Simulation summary

Crystal	Symmetry	Case	Functional	Remark	E_surf with the bulk solid and H2 molecules as reference states [J/m2]
SnGe	P63/mmc	(10-11) slab, 10.9 Å film, hydrogen-capped	HSE	doubtful: it includes the strain energy of another functional's geometry	0.378
Si3Ge2Sn	I-4m2	(100) surface, 6.0 Å film, hydrogen-capped	GGA-PBEsol	-	0.242
4H-germanium	P63/mmc	(10-11) slab, 10.9 Å film, hydrogen-capped	PET-MAD-S 1.6 (machine-learned potential)	-	0.484
Ge5Si	P21/m	(010) slab, 4.0 Å film, hydrogen-capped	PET-MAD-S 1.6 (machine-learned potential)	-	0.385